Calculated properties

At the DLPNO-CCSD(T)/CBS//B3LYP-D4 plus ωB97M-V/SMD solvation level, the aqueous reaction HF + [Si(OH)3(OIn(OH)3)]⁻ → Si(OH)4 + [InF(OH)3]⁻ (undissociated molecules at 1 mol/L in pure water, no explicit solvent) (remark: checked against only a few measurements; the continuum hydrates HF too weakly; continuum solvation is poor at so high a charge) shows a Gibbs free energy of reaction at 25 °C of -24.5 kJ/mol.